Relaxed structures from a DFT study of a free-standing 1.36 nm diameter [110] nanowire of ScAl (Pm-3m); 36 atoms per repeat

They can include metastable forms, forms that only their symmetry keeps from distorting, and reference structures, such as a clean host or a free molecule. Many lattices were held, and may come from another functional.

A wire (18 Al and 18 Sc atoms), relaxed in PBEsol:
36
Lattice="4.7708 0 0 0 23.7 0 0 -11.85 20.5248" pbc="T F F"
Sc 0.058 8.182 4.547
Sc 4.698 3.663 4.553
Sc 2.381 5.924 4.727
Al 2.289 3.362 6.086
Al 2.464 8.491 6.08
Al 0.166 1.378 6.239
Al 4.766 5.924 6.203
Al 4.615 10.471 6.233
Sc 2.571 1.056 7.828
Sc 4.673 3.638 7.811
Sc 2.381 5.926 7.85
Sc 0.082 8.214 7.808
Sc 2.21 10.794 7.826
Al 0.217 1.191 9.434
Al 4.565 10.662 9.432
Al 2.256 3.425 9.467
Al 4.765 5.928 9.457
Al 2.499 8.422 9.465
Sc 2.38 5.925 11.049
Sc 2.557 1.014 11.078
Sc 4.649 3.608 11.089
Sc 0.107 8.246 11.09
Sc 2.223 10.833 11.079
Al 0.229 1.186 12.704
Al 2.258 3.495 12.699
Al 4.765 5.929 12.737
Al 2.498 8.35 12.704
Al 4.552 10.669 12.708
Sc 2.521 1.253 14.345
Sc 2.38 5.922 14.257
Sc 2.255 10.596 14.347
Sc 4.683 3.492 14.427
Sc 0.074 8.362 14.432
Al 4.765 5.925 15.834
Al 2.326 3.736 15.911
Al 2.434 8.108 15.911

A wire (18 Al and 18 Sc atoms), relaxed in PBEsol:
36
Lattice="4.7708 0 0 0 23.7 0 0 -11.85 20.5248" pbc="T F F"
Sc 0 3.681 4.532
Sc 0 8.169 4.532
Sc 2.385 5.925 4.724
Al 2.385 3.348 6.065
Al 2.385 8.502 6.065
Al 0 1.382 6.219
Al 0 5.925 6.2
Al 0 10.468 6.219
Sc 2.385 1.056 7.823
Sc 0 3.636 7.801
Sc 2.385 5.925 7.845
Sc 0 8.214 7.801
Sc 2.385 10.794 7.823
Al 0 1.176 9.432
Al 0 10.673 9.432
Al 2.385 3.441 9.461
Al 0 5.925 9.452
Al 2.385 8.409 9.461
Sc 2.385 1.016 11.076
Sc 0 3.609 11.094
Sc 2.385 5.925 11.051
Sc 0 8.241 11.094
Sc 2.385 10.834 11.076
Al 0 1.165 12.714
Al 2.385 3.511 12.709
Al 0 5.925 12.75
Al 2.385 8.339 12.709
Al 0 10.685 12.714
Sc 2.385 5.925 14.262
Sc 2.385 1.257 14.362
Sc 0 3.479 14.447
Sc 0 8.371 14.447
Sc 2.385 10.593 14.363
Al 0 5.925 15.839
Al 2.385 3.746 15.924
Al 2.385 8.104 15.924

A wire (18 Al and 18 Sc atoms), relaxed in r2SCAN:
36
Lattice="4.7708 0 0 0 23.7 0 0 -11.85 20.5248" pbc="T F F"
Sc 4.687 3.62 4.489
Sc 0.071 8.223 4.484
Sc 2.381 5.923 4.671
Al 2.274 3.348 6.05
Al 2.482 8.502 6.043
Al 4.766 5.924 6.147
Al 0.194 1.356 6.197
Al 4.585 10.493 6.189
Sc 2.596 0.995 7.786
Sc 4.671 3.631 7.786
Sc 2.38 5.925 7.838
Sc 0.087 8.22 7.781
Sc 2.182 10.854 7.781
Al 0.241 1.165 9.403
Al 4.538 10.688 9.4
Al 2.248 3.389 9.452
Al 4.765 5.928 9.463
Al 2.509 8.459 9.45
Sc 2.572 0.97 11.09
Sc 4.647 3.579 11.099
Sc 2.379 5.925 11.064
Sc 0.111 8.275 11.1
Sc 2.206 10.88 11.09
Al 2.251 3.463 12.732
Al 2.507 8.383 12.737
Al 0.26 1.154 12.754
Al 4.764 5.929 12.753
Al 4.518 10.701 12.758
Sc 2.379 5.922 14.297
Sc 2.541 1.209 14.404
Sc 2.234 10.643 14.406
Sc 4.682 3.49 14.465
Sc 0.077 8.365 14.471
Al 4.764 5.926 15.892
Al 2.327 3.716 15.962
Al 2.433 8.128 15.962

A wire (18 Al and 18 Sc atoms, net moment 0.8 μB), relaxed in r2SCAN:
36
Lattice="4.7708 0 0 0 23.7 0 0 -11.85 20.5248" pbc="T F F"
Sc 4.696 3.641 4.477
Sc 0.063 8.194 4.47
Sc 2.379 5.928 4.676
Al 2.286 3.35 6.049
Al 2.472 8.514 6.036
Al 0.195 1.358 6.175
Al 4.765 5.92 6.159
Al 4.581 10.491 6.166
Sc 2.592 0.986 7.78
Sc 4.684 3.611 7.782
Sc 2.38 5.93 7.819
Sc 0.074 8.239 7.772
Sc 2.184 10.866 7.777
Al 0.237 1.14 9.41
Al 2.275 3.407 9.436
Al 4.766 5.927 9.44
Al 2.482 8.443 9.434
Al 4.542 10.713 9.408
Sc 2.57 1.005 11.084
Sc 4.689 3.583 11.096
Sc 2.38 5.924 11.056
Sc 0.07 8.267 11.095
Sc 2.207 10.846 11.082
Al 0.181 1.165 12.71
Al 2.3 3.516 12.745
Al 2.459 8.332 12.742
Al 4.596 10.685 12.71
Al 4.765 5.926 12.774
Sc 2.38 5.925 14.329
Sc 2.5 1.262 14.422
Sc 2.274 10.583 14.425
Sc 4.742 3.47 14.508
Sc 0.02 8.379 14.509
Al 4.765 5.925 15.907
Al 2.368 3.725 15.99
Al 2.394 8.125 15.993
